{"formula": "Ga₂AuPt₃Mg₄", "sg": "No. 5", "case": "(001) biaxial strain, ε = +3%", "xc": "HSE06", "density of states within about 0.2 eV of the Fermi level [states/eV per atom]": 0.256, "energy relative to the unstrained cell [meV/atom]": 15.88, "mean in-plane stress, positive in tension [GPa]": 4.691}
{"formula": "AlGaMn₄", "sg": "No. 65", "xc": "HSE06", "density of states within about 0.2 eV of the Fermi level [states/eV per atom]": 0.555}
{"formula": "InRhSc₄", "sg": "No. 123", "case": "at the lattice parameters of Hf₄RhIn", "xc": "PBEsol", "density of states within about 0.2 eV of the Fermi level [states/eV per atom]": 0.941, "spin polarisation near the Fermi level [%]": 15.38, "largest spin moment on one atom [μB]": 0.440}
{"formula": "Au₃Pt₂Sr", "sg": "No. 191", "xc": "r2SCAN", "density of states within about 0.2 eV of the Fermi level [states/eV per atom]": 0.386, "Drude plasma energy (mean over directions) [eV]": 5.079, "Drude plasma energy (in the basal plane) [eV]": 4.777, "Drude plasma energy (along c) [eV]": 5.635, "resistivity times mean free path, ρλ (mean over directions) [10⁻¹⁶ Ω m²]": 16.95, "resistivity times mean free path, ρλ (in the basal plane) [10⁻¹⁶ Ω m²]": 18.80}
{"formula": "rock-salt InP", "sg": "Fm-3m", "xc": "LDA", "density of states within about 0.2 eV of the Fermi level [states/eV per atom]": 0.515, "mean Fermi velocity [10⁵ m/s]": 7.847}
{"formula": "ZrNbCGe", "sg": "No. 187", "xc": "r2SCAN+SOC", "density of states within about 0.2 eV of the Fermi level [states/eV per atom]": 0.530}
{"formula": "NbW2", "sg": "Cmme", "xc": "HSE03+SOC", "density of states within about 0.2 eV of the Fermi level [states/eV per atom]": 0.421}
{"formula": "CdCsSb", "sg": "No. 129", "xc": "HSE06", "density of states within about 0.2 eV of the Fermi level [states/eV per atom]": 0.063}
{"formula": "NbW₂Sb", "sg": "No. 131", "xc": "optB88-vdW", "density of states within about 0.2 eV of the Fermi level [states/eV per atom]": 0.535}
{"formula": "vanadium dioxide(R)", "case": "(110) biaxial strain, ε = +1.5%", "xc": "HSEsol", "density of states within about 0.2 eV of the Fermi level [states/eV per atom]": 0.018, "largest spin moment on one atom [μB]": 0.896, "energy relative to the unstrained cell [meV/atom]": 9.337, "mean in-plane stress, positive in tension [GPa]": 10.13}
{"formula": "NbAl3", "sg": "Pm-3m", "xc": "vdW-DF3-opt1", "density of states within about 0.2 eV of the Fermi level [states/eV per atom]": 0.558, "mean Fermi velocity [10⁵ m/s]": 5.263}
{"formula": "1T-vanadium ditelluride", "case": "[1-100], [11-20] shear strain component = +2.25%", "xc": "rVV10", "density of states within about 0.2 eV of the Fermi level [states/eV per atom]": 0.806, "mean Fermi velocity [10⁵ m/s]": 2.030, "spin polarisation near the Fermi level [%]": 71.58, "largest spin moment on one atom [μB]": 1.358, "energy relative to the unstrained cell [meV/atom]": 0.079, "shear stress [GPa]": 0.186}
{"formula": "Al₃N₂As", "sg": "No. 119", "case": "at the lattice parameters of Al₃N₂P", "xc": "r2SCAN", "density of states within about 0.2 eV of the Fermi level [states/eV per atom]": 0.057}
{"formula": "NiPtSi", "sg": "No. 156", "xc": "AM05", "density of states within about 0.2 eV of the Fermi level [states/eV per atom]": 0.410}
{"formula": "YTe (yttrium monotelluride)", "sg": "No. 129", "case": "at the lattice parameters of ScTe", "xc": "r2SCAN+SOC", "density of states within about 0.2 eV of the Fermi level [states/eV per atom]": 0.461, "mean Fermi velocity [10⁵ m/s]": 5.323}
{"formula": "Al₂MgZn₂", "sg": "No. 139", "xc": "vdW-DF-cx", "density of states within about 0.2 eV of the Fermi level [states/eV per atom]": 0.282}